formula; symmetry; functional; remark; E_mix (ref. AgInO₂ and AgBiO₂, both R3̄m) [meV per atom]
Ag3In2BiO6; C2/m; revPBE+D3(BJ); doubtful: the cell and its end members may not have kept one structure; -9.046